First-principles data

At the DFT-HSE06 level, the Li_Cd defect in ordered Cd0.25Zn0.75S in No. 215 shows a (+/-) thermodynamic transition level above the valence band edge of 0.39 eV and a (+/-) thermodynamic transition level below the conduction band edge of 2.55 eV.